Simulation summary

organosilicate glass (SiCOH) with 25% of the bridging O atoms replaced by CH₂ (Si₃₂C₁₆O₄₈H₃₂ supercell), reaction Si-C + NH3 → Si-NH2 + H-C of one molecule with one Si-C bond, at one 1.84 Å bond picked for a low product, with the attacked Si bonded to 3 O and 1 C, and the leaving C to 2 H and 2 Si at angles of 106°, 111° and 117° to the bond; transition-state theory on r2SCAN+rVV10 (remark: not checked against measurements; the glass is a bond-switching model; may be several orders of magnitude too high; no tunnelling or back reaction); log10 of the rate constant in s⁻¹ (once the molecule is beside the bond, 25 °C): -27.9; log10 of the rate per bond in s⁻¹ (in equilibrium with the gas at 1 bar, 25 °C): -27.9
Si₂₂C₂₂O₃₃H₆₆ model of organosilicate glass (SiCOH) with a methyl-to-silicon ratio of 1, reaction Si-O + H2 → Si-H + H-O of one molecule with one Si-O bond, at one 1.63 Å bond picked as typical, with the attacked Si bonded to 3 O and 1 C, and the leaving O to 2 Si at an angle of 133° to the bond; transition-state theory on r2SCAN+rVV10 (remark: not checked against measurements; the glass is a bond-switching model; may be several orders of magnitude too high; no tunnelling or back reaction); log10 of the rate constant in s⁻¹ (once the molecule is beside the bond, 25 °C): -31.4; log10 of the rate per bond in s⁻¹ (in equilibrium with the gas at 1 bar, 25 °C): -39.2
outward diffusive transport of N at the mixed Ni–Si termination of NiSi(111), axes b < a < c, 1.3 N atoms/nm², from its most stable site 2.15 to 4.3 Å deep to that up to 2.15 Å deep; r2SCAN+rVV10 + harmonic transition-state theory on rescaled rev-vdW-DF2 geometries and vibrations (remark: not checked against measurements; a whole plane shifted sideways, so it may depend on the slab's size); log10 of the rate constant in s⁻¹ (200 °C): 1.6; log10 of the rate constant in s⁻¹ (300 °C): 3.6; log10 of the rate constant in s⁻¹ (400 °C): 5.0
gas-phase reaction cyclo[C(CH2CH3)(SiI3)CHCHCHCH] → cyclo[C(CHCH3)CHCHCHCH] + SiHI3; transition-state theory on PBE0-D3(BJ) with Lindemann falloff (remark: the same calculation in ωB97M-V missed its lab check on main-group rates); log10 of the rate constant in s⁻¹ (300 °C, in 100 Pa of N2): -12.1
the gas-phase reaction Zn(N(CH3)2)(C2H5) → ZnH(N(CH3)2) + C2H4; transition-state theory on CCSD(T)//PBE0-D3(BJ) with Lindemann falloff (remark: the same calculation in ωB97M-V missed its lab check on main-group rates); log10 of the rate constant in s⁻¹ (300 °C, in 100 Pa of N2): -6.4
O diffusing outward at the Si-terminated (112) surface of WSi₂ (tetragonal), the most weakly bound atom of an adsorbed layer of 9.7 O atoms/nm² (8 per cell), with the others left on the surface, from its most stable site up to 2.15 Å deep to that on the surface; r2SCAN+rVV10 + harmonic transition-state theory on rescaled rev-vdW-DF2 geometries and vibrations (remark: not checked against measurements; the layer reconstructs the surface, and other reconstructions may be lower; metastable, as a structure with another adatom moved lies lower); log10 of the rate constant in s⁻¹ (200 °C): 10.9; log10 of the rate constant in s⁻¹ (300 °C): 11.3; log10 of the rate constant in s⁻¹ (400 °C): 11.5
gas-phase reaction Al(CH2CHCH2)(N(CH3)2)2 → AlH(CH2CHCH2)(N(CH3)2) + CH3NCH2; transition-state theory on r2SCAN-D4//PBE0-D3(BJ) with Lindemann falloff (remark: the same calculation in ωB97M-V missed its lab check on main-group rates; the saddle lies below the separated products); log10 of the rate constant in s⁻¹ (300 °C, in 100 Pa of N2): -1.2
Ta₂O₅ (amorphous), reaction Ta-O + H2O → Ta-OH + H-O of one molecule with one Ta-O bond, at one 1.92 Å bond picked for a low product, with the attacked Ta bonded to 6 O, and the leaving O to 2 Ta at an angle of 143° to the bond; transition-state theory on r2SCAN+rVV10 (remark: not checked against measurements; a learned potential made the glass; other bonds change too; the search is unsure in glasses with a metal; includes the molecule's move from another atom, where it may react more easily; the attacked bond doesn't fully break; no tunnelling or back reaction); log10 of the rate constant in s⁻¹ (once the molecule is beside the bond, 400 °C): 4.3; log10 of the rate constant in s⁻¹ (once the molecule is beside the bond, 900 °C): 8.0
gas-phase reaction Si(CH3)3(OC(CH3)(CHC(CH3)(O))) → Hacac + Si(CH2)(CH3)2, Hacac: acetylacetone (enol); transition-state theory on ωB97M-V//PBE0-D3(BJ) with Lindemann falloff (remark: this method missed its lab check on main-group rates); log10 of the rate constant in s⁻¹ (300 °C, in 100 Pa of N2): -14.0
outward migration of hydrogen at Al(111), 2.0 H atoms/nm², from its most stable site 2.15 to 4.3 Å deep to that up to 2.15 Å deep, no tunneling; r2SCAN+rVV10 + harmonic transition-state theory on rescaled rev-vdW-DF2 geometries and vibrations; log10 of the rate constant in s⁻¹ (200 °C): 9.2; log10 of the rate constant in s⁻¹ (300 °C): 9.9; log10 of the rate constant in s⁻¹ (400 °C): 10.4
a-Si:H with 10 at.% H (H₁₂Si₁₀₈ model), reaction Si-H + H2O → Si-OH + H2 of one molecule with one Si-H bond, at one 1.5 Å bond picked as typical, with the attacked Si bonded to 2 H and 2 Si, and the leaving H to 1 Si; transition-state theory on r2SCAN+rVV10 (remark: not checked against measurements; a learned potential made the glass; may be several orders of magnitude too high; no tunnelling or back reaction); log10 of the rate constant in s⁻¹ (once the molecule is beside the bond, 25 °C): -7.9
HfO₂ (amorphous), reaction Hf-O + NH3 → Hf-NH2 + H-O of one molecule with one Hf-O bond, at one 2.04 Å bond picked as typical, with the attacked Hf bonded to 6 O, and the leaving O to 3 Hf at angles of 103° and 140° to the bond; transition-state theory on r2SCAN+rVV10 (remark: not checked against measurements; a learned potential made the glass; other bonds change too; may be several orders of magnitude too high; the search is unsure in glasses with a metal; includes the molecule's move from another atom, where it may react more easily; the attacked bond doesn't fully break; no tunnelling or back reaction); log10 of the rate constant in s⁻¹ (once the molecule is beside the bond, 25 °C): -26.7
the gas-phase reaction cyclo[CH(SiH3)CHCHCHCH] → CpH + SiH2; transition-state theory on ωB97M-V//PBE0-D3(BJ) with Lindemann falloff (remark: this method missed its lab check on main-group rates); log10 of the rate constant in s⁻¹ (300 °C, in 100 Pa of N2): -12.6
inward migration of O at the Mo₃Si(110) surface with Si termination, the most weakly bound atom of an adsorbed layer of 4.4 O atoms/nm² (3 per cell), with the others left on the surface, from its most stable site on the surface to that up to 2.15 Å deep; RPBE + harmonic transition-state theory on rescaled rev-vdW-DF2 geometries and vibrations (remark: not checked against measurements; the saddle leads to a state with a displaced host atom); log10 of the rate constant in s⁻¹ (200 °C): -7.4; log10 of the rate constant in s⁻¹ (300 °C): -3.9; log10 of the rate constant in s⁻¹ (400 °C): -1.4
the gas-phase reaction Ir(MeCp)(cod) → IrH(cod) + cyclo[C(CH2)CHCHCHCH], cod: 1,5-cyclooctadiene; transition-state theory on PBE0-D3(BJ) with Lindemann falloff (remark: the same calculation in ωB97M-V missed its lab check on main-group rates; the saddle lies below the separated products); log10 of the rate constant in s⁻¹ (300 °C, in 100 Pa of N2): -15.4
near-surface diffusion of N deeper into Al/Ir-terminated IrAl(110), 2.0 N atoms/nm², from its most stable site up to 2.15 Å deep to that 2.15 to 4.3 Å deep; BEEF-vdW + harmonic transition-state theory on rescaled rev-vdW-DF2 geometries and vibrations (remark: not checked against measurements); log10 of the rate constant in s⁻¹ (200 °C): 1.4; log10 of the rate constant in s⁻¹ (300 °C): 3.4; log10 of the rate constant in s⁻¹ (400 °C): 4.9
outward diffusive transport of O at the mixed Al–Sc termination of Al₃Sc(111), 1.1 O atoms/nm², from its most stable site 2.15 to 4.3 Å deep to that up to 2.15 Å deep; BEEF-vdW + harmonic transition-state theory on rescaled rev-vdW-DF2 geometries and vibrations (remark: not checked against measurements); log10 of the rate constant in s⁻¹ (200 °C): 11.5; log10 of the rate constant in s⁻¹ (300 °C): 11.7; log10 of the rate constant in s⁻¹ (400 °C): 11.9
phosphosilicate glass (PSG) with P:Si = 1:8 (Si₃₂P₄O₇₄ model), reaction P-O + HCl → P-Cl + H-O of one molecule with one P-O bond, at one 1.57 Å bond picked as typical, with the attacked P bonded to 4 O, and the leaving O to 1 P and 1 Si at an angle of 122° to the bond; transition-state theory on r2SCAN+rVV10 (remark: not checked against measurements; the glass is a bond-switching model; may be several orders of magnitude too high; no tunnelling or back reaction); log10 of the rate constant in s⁻¹ (once the molecule is beside the bond, 25 °C): -33.0; log10 of the rate per bond in s⁻¹ (in equilibrium with the gas at 1 bar, 25 °C): -33.1
H penetration into Ru(101̄0), 1.4 H atoms/nm², from its most stable site on the surface to that up to 2.15 Å deep, no tunneling; RPBE + harmonic transition-state theory on rescaled rev-vdW-DF2 geometries and vibrations; log10 of the rate constant in s⁻¹ (200 °C): 0.3; log10 of the rate constant in s⁻¹ (300 °C): 2.5; log10 of the rate constant in s⁻¹ (400 °C): 4.0
gas-phase reaction AlH2F → AlH + HF; transition-state theory on CCSD(T)//PBE0-D3(BJ) with Lindemann falloff (remark: the same calculation in ωB97M-V missed its lab check on main-group rates); log10 of the rate constant in s⁻¹ (300 °C, in 100 Pa of N2): -19.0
Hf₂Si₂O₅N₂ (amorphous), reaction Hf-N + H2O → Hf-OH + H-N of one molecule with one Hf-N bond, at one 2.08 Å bond picked for a low transition state and for a low product, with the attacked Hf bonded to 3 N and 2 O, and the leaving N to 1 Si and 2 Hf at angles of 97° and 117° to the bond; transition-state theory on r2SCAN+rVV10 (remark: not checked against measurements; a learned potential made the glass; other bonds change too; the search is unsure in glasses with a metal; includes the molecule's move from another atom, where it may react more easily; the attacked bond doesn't fully break; no tunnelling or back reaction); log10 of the rate constant in s⁻¹ (once the molecule is beside the bond, 400 °C): 12.7; log10 of the rate constant in s⁻¹ (once the molecule is beside the bond, 900 °C): 12.9
outward migration of nitrogen at Rh(111), the most weakly bound atom of an adsorbed layer of 10.6 N atoms/nm² (6 per cell), with the others left on the surface, from its most stable site up to 2.15 Å deep to that on the surface; r2SCAN+rVV10 + harmonic transition-state theory on rescaled rev-vdW-DF2 geometries and vibrations (remark: not checked against measurements; the slab may have a lower magnetic state; the saddle leads to a state with a displaced host atom); log10 of the rate constant in s⁻¹ (200 °C): 0.0; log10 of the rate constant in s⁻¹ (300 °C): 2.3; log10 of the rate constant in s⁻¹ (400 °C): 3.9
outward diffusion of C at the Si-terminated NbSi2(10-12) surface, 1.0 C atoms/nm², from its most stable site up to 2.15 Å deep to that on the surface; r2SCAN+rVV10 + harmonic transition-state theory on rescaled rev-vdW-DF2 geometries and vibrations (remark: not checked against measurements; a host atom moved far off its site); log10 of the rate constant in s⁻¹ (200 °C): 5.8; log10 of the rate constant in s⁻¹ (300 °C): 7.1; log10 of the rate constant in s⁻¹ (400 °C): 8.0
the gas-phase reaction CH2CCHC(CH2)OH → CH2CCHCCH + H2O; transition-state theory on CCSD(T)//PBE0-D3(BJ) with Lindemann falloff (remark: the same calculation in ωB97M-V missed its lab check on main-group rates); log10 of the rate constant in s⁻¹ (300 °C, in 100 Pa of N2): -14.4
GeS₂ (amorphous), reaction Ge-S + H2O → Ge-OH + H-S of one molecule with one Ge-S bond, at one 2.23 Å bond picked as typical, with the attacked Ge bonded to 4 S, and the leaving S to 2 Ge at an angle of 109° to the bond; transition-state theory on r2SCAN+rVV10 (remark: not checked against measurements; a learned potential made the glass; other bonds change too; may be several orders of magnitude too high; includes the molecule's move from another atom, where it may react more easily; rough, as the saddle's unstable mode wasn't resolved; no tunnelling or back reaction); log10 of the rate constant in s⁻¹ (once the molecule is beside the bond, 25 °C): -4.2
F diffusion toward the bulk at the tetragonal MoSi₂(112) surface with Si termination, 1.2 F atoms/nm², from its most stable site on the surface to that up to 2.15 Å deep; rev-vdW-DF2 + harmonic transition-state theory (remark: not checked against measurements; the saddle leads to a state with a displaced host atom); log10 of the rate constant in s⁻¹ (200 °C): -39.2; log10 of the rate constant in s⁻¹ (300 °C): -30.2; log10 of the rate constant in s⁻¹ (400 °C): -23.8
gas-phase reaction AlHF2 → AlF + HF; transition-state theory on ωB97M-V//PBE0-D3(BJ) with Lindemann falloff (remark: this method missed its lab check on main-group rates); log10 of the rate constant in s⁻¹ (300 °C, in 100 Pa of N2): -15.6
B penetration into Pt(111), 2.1 B atoms/nm², from its most stable site up to 2.15 Å deep to that 2.15 to 4.3 Å deep; RPBE + harmonic transition-state theory on rescaled rev-vdW-DF2 geometries and vibrations (remark: not checked against measurements); log10 of the rate constant in s⁻¹ (200 °C): -7.4; log10 of the rate constant in s⁻¹ (300 °C): -3.9; log10 of the rate constant in s⁻¹ (400 °C): -1.4
Si₄O₅N₂ (amorphous), reaction Si-O + H2O → Si-OH + H-O of one molecule with one Si-O bond, at one 1.62 Å bond picked as typical, with the attacked Si bonded to 4 O, and the leaving O to 2 Si at an angle of 128° to the bond; transition-state theory on r2SCAN+rVV10 (remark: not checked against measurements; a learned potential made the glass; may be several orders of magnitude too high; the highest of 2 saddles; no tunnelling or back reaction); log10 of the rate constant in s⁻¹ (once the molecule is beside the bond, 25 °C): -21.7; log10 of the rate per bond in s⁻¹ (in equilibrium with the gas at 1 bar, 25 °C): -22.2
Al₂O₃ (amorphous), reaction Al-O + NH3 → Al-NH2 + H-O of one molecule with one Al-O bond, at one 1.91 Å bond picked as typical, with the attacked Al bonded to 5 O, and the leaving O to 4 Al at angles of 91°, 92° and 156° to the bond; transition-state theory on r2SCAN+rVV10 (remark: not checked against measurements; a learned potential made the glass; other bonds change too; may be several orders of magnitude too high; the search is unsure in glasses with a metal; includes the molecule's move from another atom, where it may react more easily; rough, as the saddle's unstable mode wasn't resolved; the attacked bond doesn't fully break; the starting state may be no true minimum; no tunnelling or back reaction); log10 of the rate constant in s⁻¹ (once the molecule is beside the bond, 25 °C): -14.4
TiO₂ (amorphous), reaction Ti-O + HF → Ti-F + H-O of one molecule with one Ti-O bond, at one 1.88 Å bond picked for a low transition state, with the attacked Ti bonded to 6 O, and the leaving O to 3 Ti at angles of 94° and 131° to the bond; transition-state theory on r2SCAN+rVV10 (remark: not checked against measurements; a learned potential made the glass; may be several orders of magnitude too high; the search is unsure in glasses with a metal; the attacked bond doesn't fully break; a higher saddle may lie on the way; no tunnelling or back reaction); log10 of the rate constant in s⁻¹ (once the molecule is beside the bond, 25 °C): 8.7; log10 of the rate per bond in s⁻¹ (in equilibrium with the gas at 1 bar, 25 °C): 7.8
amorphous HfSiO4, reaction Hf-O + HCl → Hf-Cl + H-O of one molecule with one Hf-O bond, at one 1.99 Å bond picked for a low transition state, with the attacked Hf bonded to 5 O, and the leaving O to 1 Si and 1 Hf at an angle of 109° to the bond; transition-state theory on r2SCAN+rVV10 (remark: not checked against measurements; a learned potential made the glass; may be several orders of magnitude too high; the search is unsure in glasses with a metal; the attacked bond doesn't fully break; no tunnelling or back reaction); log10 of the rate constant in s⁻¹ (once the molecule is beside the bond, 25 °C): 9.8; log10 of the rate per bond in s⁻¹ (in equilibrium with the gas at 1 bar, 25 °C): 9.7